## Sr2SnC3 (space group P-1)
r2SCAN+rVV10 results
crystallographic density Dx: 4.02 g/cc
formation energy with respect to competing phases: -10 meV per atom
cohesive energy Ec: 5.48 eV/atom
N(EF): 0.15 per eV per atom